DFT results

With DFT-PBE, we obtain for anti-Th3P4-type Y₄Sb₃ a heat of formation of -1.04 eV/atom.
With DFT (r2SCAN), we obtain for Ba₂CaCrO₆ (barium calcium chromium oxide) (Fm3̄m) a heat of formation of -2.65 eV/atom.